Simulation summary

compound, system, theory, remark, result
wurtzite GaN, "Fe atom occupying a Ga lattice site adjacent to a Li atom occupying a Ga lattice site, charge state 0, total spin 5/2, approximate point group C1", PBEsol on HSE06 geometries, the ground state is unsure; may be spin-contaminated; not a gapped ground state in this method, total net spin on iron atoms 3.21 electrons; total net spin on gallium atoms 0.17 electrons; total net spin on lithium atoms 0.02 electrons; total net spin on nitrogen atoms 1.59 electrons
vacancy of Sn beside an adatom of H in free-standing monolayer 1T-SnS2, -, dielectric-dependent range-separated hybrid r2SCAN, a charge is only barely stable, thermodynamically stable charge state with the Fermi level at mid-gap 1 e; maximum stable charge state 1 e; lowest stable charge state -2 e